Crystal	Functional	Remark	Activation enthalpy at 298 K relative to the separated reactants on the singlet surface [kJ mol⁻¹]
reaction of SiH3N(CH3)2 with SiH2Cl2 to form CH3N(CH3)SiH2SiHCl2 and H2 in the gas phase	PW6B95-D3(BJ)//ωB97X-D3(BJ)	not checked against measurements	205.8